Calculated properties

Formula; Method; Nearest-neighbour Al_ads–Ir_surf distance [Å]; Shortest adsorbate-surface Al-Al bond length [Å]; Nearest-neighbour F_ads–Al_surf distance [Å]; Longest Al-F bond length in the adsorbate [Å]
adsorbed AlF3 on Al/Ir-terminated IrAl(110); rev-vdW-DF2; 2.46; 2.85; 1.91; 1.81